HSE06-D3(BJ)//r²SCAN+rVV10 gives the reaction [C2H3O2]* + RuCp2 → C5H5* + [C2H3O2]Ru(C5H5) (RuCp2 = bis(cyclopentadienyl)ruthenium) at a full inhibitor layer of acetic acid (bound by AcOH + OH* → C2H3O2* + H2O; 0.7 per nm²) on methylated a-SiO₂ slab modeling SiOCH, bearing 2.8 Si-CH₃ groups and 1.4 OH groups per nm² (cell footprint 1.45 nm²) (remark: not checked against measurements; a higher saddle may lie on the way; from a constrained structure, not a true saddle; one patch of a glass that a learned potential made; the slab may have a lower form) a transition-state energy (relative to the separated reactants) of 3.23 eV and an activation barrier (from the adsorbed state) of 3.89 eV.
r²SCAN predicts that an O atom (bonded to 1 In, 2 Ga and 1 Zn; to 1 In and 2 Ga without the defect; 2.90 Å from the defect) at interstitial H (charge -1; as H on metal; nearest metals In at 2.1 Å, In at 2.1 Å, Zn at 2.7 Å, Ga at 2.7 Å and In at 2.7 Å) in amorphous-phase InGaZnO₄ (remark: not checked against measurements; a learned potential made the glass; usually not the lowest form at this charge; without the cell's charged background, about 0.2 eV higher per unit of positive charge; with the core hole its sign may differ) has an initial-state O 1s binding-energy shift (relative to its element's mean in the defect-free film) of 0.45 eV and an initial-state O 1s binding-energy shift (relative to the same atom without the defect) of -0.09 eV.